Computed values

We ran optB88-vdW on ScRhCoIn in F-43m and found that its electronic DOS in a window of about ±0.4 eV centered on the Fermi energy is 0.491 states/eV per atom.
When InTe in Fm-3m is calculated with MGGAC, the electronic DOS in a window of about ±0.4 eV centered on the Fermi energy is 0.427 states/eV per atom.
We ran r2SCAN+D3(BJ) on the V_Se⁰ defect in ordered Hf0.5Ti0.5SSe in P2/m (24-atom cell) and found that its electronic DOS in a window of about ±0.4 eV centered on the Fermi energy is 0.485 states/eV per atom.
When Y4RhNi in C2/c is calculated with HSEsol, the electronic DOS in a window of about ±0.4 eV centered on the Fermi energy is 0.820 states/eV per atom.
When the N_C⁰ defect (site 1 of 4) in Hf6NbC4N3 in Cm (42-atom cell) is calculated with hybrid DFT (HSE06), the electronic DOS in a window of about ±0.4 eV centered on the Fermi energy is 0.179 states/eV per atom.
When Ta6W2SeSTe14 in Pm is calculated with rev-vdW-DF2 (remark: doubtful: the cells may differ in a second way, such as a distortion that only some of them made, so their differences needn't come from the stated change), the electronic DOS in a window of about ±0.4 eV centered on the Fermi energy is 0.594 states/eV per atom and the formation energy referenced to the R3m phases of Ta3WSeTe7 and Ta3WSTe7 is -2.206 meV atom⁻¹.
When Cu11Ga3 in Pm is calculated with optB88-vdW, the electronic DOS in a window of about ±0.4 eV centered on the Fermi energy is 0.289 states/eV per atom.
When the K_Ba defect (site 2 of 2) in Ba3ScZr2O9 in P-3m1 (1 in 6) is calculated with DFT (PBEsol), the electronic DOS in a window of about ±0.4 eV centered on the Fermi energy is 0.695 states/eV per atom.